r²SCAN gives Hf<sub>4</sub>Ag<sub>3</sub> (I4/mmm) a B<sub>0</sub> of 122 GPa.
HSE06 predicts that monoclinic Li<sub>3</sub>InCl<sub>6</sub> has a calculated E<sub>g</sub>^dir of 4.90 eV.
r²SCAN gives Ba2SrMoO6 (I4/m) a heat of formation of -2.87 eV atom⁻¹.
r²SCAN predicts that Na<sub>2</sub>CaCuF<sub>7</sub> (Cmmm) has a calculated energy gap of 1.65 eV.
r2SCAN+rVV10 predicts that PdRuF<sub>7</sub> (Cccm) has a mean atomic volume of 15.4 Å³ per atom.
r²SCAN gives Fe<sub>2</sub>O(AsO<sub>4</sub>) (I4<sub>1</sub>md) a mean atomic volume of 12.1 Å³ per atom.
r²SCAN gives MoRh<sub>2</sub>B<sub>2</sub> (Cc) a heat of formation of -0.34 eV atom⁻¹.
r2SCAN+rVV10 predicts that Co<sub>5</sub>Se<sub>4</sub>I<sub>2</sub> (P-4m2) has a mean atomic volume of 23.1 Å³ per atom.